First-principles data

With r2SCAN, we obtain for ReSnTeS2Se (space group Cm) a shortest bond length from S to its first coordination sphere of 2.335 Å and a longest S bond length in the first coordination shell of 2.570 Å.
Calculations on Sn5SSe4 (space group C2/m) with PBEsol yield a shortest bond length from S to its first coordination sphere of 2.895 Å and a longest S bond length in the first coordination shell of 2.903 Å.